- otherwise H-terminated Si(110), band of the Ge-Si stretch of SiH3 bonded to Ge (mixed with the motion of the slab's own bonds; one mode per cell) at the reacting site before the step SiH3* → SiH* + H2(g) (at two bonded surface atoms (Ge-SiH3 and Ge-H)), 1.3 nm² supercell: r2SCAN+rVV10 mean internuclear distance r of the bonds taking part in the stretch 2.391 Å, bond-parallel Cartesian force constant k∥ between the two bonded atoms 8.0 eV/Å²
- La3 N6 Nb2 in I4/mmm, tetragonal, structure optimized with r2SCAN: r2SCAN with spin–orbit coupling + Boltzmann transport with a constant mean free path (remark: the same calculation in r2SCAN missed its lab check; so anisotropic that a polycrystal's value can lie far from the mean; numerically unsure, as it hardly conducts in one direction) normal Hall coefficient at 295 K (low field along a, negative for n-type conduction) -21.0 ×10⁻¹⁰ m³/C, weak-field ordinary Hall constant at 295 K for a c-axis field (positive if hole-like) -10.1 ×10⁻¹⁰ m³/C, directionally averaged low-field Hall coefficient R0 at T = 295 K -17.3 ×10⁻¹⁰ m³/C